crystal  symmetry  system  method  average surface formation energy [J m-2]  mean direction-averaged surface stress (tensile positive) [N/m]
tetragonal BaGaGeRh2  I4mm  (101)-oriented surface, Ge-terminated, with Rh beneath and, on the other side, Ga-terminated, with Rh beneath  DFT (r2SCAN)  1.24  0.2